Within HSE06+D3, orthorhombic CdN2Si [Pna21] is found to have a volume per atom of 11.5 Å³ per atom.

Within r2SCAN, hexagonal Co3SiTi2 [P63/mmc] is found to have a spin polarization of the current (negative for minority spin) of -3 %, a minimum directional plasma frequency of 2.77 eV, a largest principal plasma frequency of 3.92 eV, a ρλ product of 11.5 10⁻¹⁶ Ω m², a best-axis resistivity scaling figure of merit ρ_0 × λ of 7.8 10⁻¹⁶ Ω m² and a ρ_0λ along the worst transport axis of 15.2 10⁻¹⁶ Ω m².